DFT results

Q: What does DFT-LDA give for a neutral Ru-on-Se antisite in RuSe2 (ruthenium diselenide) (Pa-3) (in the selenium-rich limit, using a cell of 24 atoms) (remark: doubtful: it includes the strain energy of another functional's geometry)?
A: The formation enthalpy is 5.19 eV.

Q: What does BLYP give for Hf4Pd (I4/mmm)?
A: The calculated Eg is 0.00 eV.

Task: estimate the HSE06 hybrid DFT result for NbBa2Li3N4 (C2/c).
Answer: calculated widest gap in the density of states around EF 3.452 eV and calculated HOMO-LUMO gap 3.452 eV

Task: estimate the HSE06 hybrid DFT result for a neutral O self-interstitial in pinchite (Hg5O4Cl2) (44 atoms per supercell, pure elements as reference) (remark: doubtful: it includes the strain energy of another functional's geometry).
Answer: formation enthalpy 1.66 eV

Q: What does PBEsol+DMFT give for a neutral Cu-on-Fe antisite in Al2CuPt2FeTi2 (P-4m2) (32-atom host supercell)?
A: The maximum PM-phase persistent d-shell moment is 1.504 Bohr magnetons and the largest instantaneous d-shell magnetic moment is 2.072 Bohr magnetons.

Task: estimate the MACE-MPA-0 (machine-learned potential) result for Zn5NiTi2 (I4/mmm) (remark: without LO-TO splitting).
Answer: top zone-centre optical mode 233 cm⁻¹

Q: What does SCAN+rVV10 give for Sc3P(0 1 0) surface (Pnma) (12.4-Å-thick slab) (remark: doubtful: it includes the strain energy of another functional's geometry)?
A: The E_surf is 1.70 J/m2.

Task: estimate the r2SCAN meta-GGA result for a neutral Nb vacancy defect (site 2 of 5) in Nb5TaAs3P3 (Imm2) (48-atom host supercell).
Answer: density of electronic states g(E) within roughly 0.4 eV on either side of the Fermi level 0.352 states/eV per atom